First-principles data

r²SCAN run on TaNbN2 (P321), +1.5% uniaxial strain along [1-100] finished: average DOS within approximately ±0.4 eV of the Fermi level = 0.105 states/eV per atom
MS2 run on CaAu2Si2 (I4/mmm) (remark: doubtful: it includes the strain energy of another functional's geometry) finished: E_f = -0.40 eV atom⁻¹
GGA-PBEsol run on monoclinic ordered TiSi0.625Ge0.375 (P2/m), +1.5% biaxial strain in the (001) plane finished: volume = 14.9 Å^3/atom
WC run on rhombohedral TaWC2 (R-3m) finished: average DOS within approximately ±0.2 eV of the Fermi level = 0.370 states/eV per atom, mean carrier speed at the Fermi energy = 7.493 10⁵ m/s
revTPSS run on orthorhombic HfWC2 (Pmm2) finished: average DOS within approximately ±0.2 eV of the Fermi level = 0.747 states/eV per atom, mean carrier speed at the Fermi energy = 3.013 10⁵ m/s
PBEsol+D3 run on tetragonal KAg2PS4 (I-42m), at 2 GPa finished: hole conductivity effective mass (directional harmonic mean) = 0.403 m0
PET-MAD-S 1.6+D3(BJ) (machine-learned potential) run on orthorhombic titanium orthosilicate (Cmmm), +1.5% biaxial strain in the (001) plane finished: E_strain = 5.620 meV atom⁻¹, average in-plane normal stress (+ tensile, − compressive) = 6.434 GPa
GGA-PBEsol run on β-diniobium nitride (P-31m), -1.2% biaxial strain in the (0001) plane finished: perpendicular strain ε_⊥ along the (0001) normal = 0.970 %
LDA run on NiCd (P-6m2) finished: a-axis lattice constant = 2.809 angstrom, c lattice constant = 4.191 angstrom
rSCAN run on LaFe3Si2 (P6/mmm), +1.2% biaxial strain in the (0001) plane finished: volume = 15.6 Å^3/atom
SevenNet-0 (machine-learned potential) run on orthorhombic Nb2SC (Imm2) finished: lowest optical phonon frequency at Γ (imaginary shown as negative) = 86.34 cm⁻¹
vdW-DF-C09 run on orthorhombic AgCu3Ni2Sn2 (Pmm2), +0.75% uniaxial strain along [100] finished: average DOS within approximately ±0.2 eV of the Fermi level = 0.454 states/eV per atom